HSE06+BSE run on monoclinic ScPO4 (P2/c) finished: binding energy of the lowest direct exciton = 0.727 eV, energy of the lowest bright exciton = 4.993 eV, refractive index at 589 nm with excitons = 2.091